| Compound | Symmetry | Case | Method | Remark | Result |
|---|---|---|---|---|---|
| wurtzite AlN | P63mc | Ge on Al's site next to a vacancy of Al, charge -1, spin 1/2, about Cs symmetry, nucleus: N with 3 Al at 1.79 to 1.80 Å, 3.4 Å from the atom with the most spin, mean of 2 alike | r²SCAN on HSE06 geometries | in a test radical the isotropic part was over 25% off the all-electron value | isotropic ¹⁴N hyperfine coupling a 6.14 MHz; axial ¹⁴N hyperfine coupling b (A∥ = a + 2b) 3.19 MHz |
| sinoite (N2OSi2) | - | B-Al pair (B_Si–Al_Si), charge +1, spin 3/2, about C1 symmetry, nucleus: N with 2 Si at 1.77 Å and 1 Al at 1.90 Å, 2.99 Å from the atom with the most spin | r²SCAN on HSE06 geometries | in a test radical the isotropic part was over 25% off the all-electron value | isotropic ¹⁴N hyperfine coupling a 12.5 MHz; axial ¹⁴N hyperfine coupling b (A∥ = a + 2b) 10.2 MHz |
| HfZrO4 | Pc | N on O's site next to W on Hf's site, polar orthorhombic phase, Hf and Zr in alternate (001) planes, charge 0, spin 1/2, on the O site with 2 Hf and 1 Zr at a mean 2.11 Å, about C1 symmetry, nucleus: N with 1 W at 1.77 Å, 1 Hf at 2.26 Å and 1 Zr at 2.33 Å, part of the defect, 1.77 Å from the atom with the most spin | r²SCAN on HSE06 geometries | in a test radical the isotropic part was over 25% off the all-electron value | isotropic ¹⁴N hyperfine coupling a -4.23 MHz; axial ¹⁴N hyperfine coupling b (A∥ = a + 2b) 1.40 MHz |
| h-BN | - | Be-Al pair (Be_B–Al_B), at the measured lattice, charge 0, spin 1/2, about C1 symmetry, nucleus: N with 2 B at 1.41 Å and 1 Be at 1.55 Å, 2.55 Å from the atom with the most spin | PBEsol on HSE06 geometries | - | isotropic ¹⁴N hyperfine coupling a 6.74 MHz; axial ¹⁴N hyperfine coupling b (A∥ = a + 2b) 4.52 MHz; quadrupole coupling eQVzz/h of ¹⁴N -1.69 MHz; net spin on the atom (in its Voronoi cell) 0.081 electrons |